Computed values

crystal; space group; method; result
Hf1 Mo1 O5; Pm, #6; DFT (r2SCAN); mean interatomic distance between molybdenum and its 6 nearest neighbouring atoms 1.974 angstrom
C5 Mo2 Ti3; C2/m, #12; DFT (r2SCAN); mean interatomic distance between molybdenum and its 6 nearest neighbouring atoms 2.174 angstrom
Mo2HfTaC2N2; C2/m; DFT (r2SCAN); mean interatomic distance between molybdenum and its 6 nearest neighbouring atoms 2.221 angstrom
Ta2Mo2S3Se5; Cm; r2SCAN+D3(BJ); mean interatomic distance between molybdenum and its 6 nearest neighbouring atoms 2.509 angstrom
Mo1 Re1 Te8 V1 W1; Cm, #8; r2SCAN+rVV10; "mean interatomic distance between molybdenum and its 6 nearest neighbouring atoms 2.723 angstrom; mean interatomic distance between tungsten and its 6 nearest neighbouring atoms 2.724 angstrom"
MoWIn2O8; P-1; DFT (r2SCAN); mean interatomic distance between molybdenum and its 6 nearest neighbouring atoms 2.024 angstrom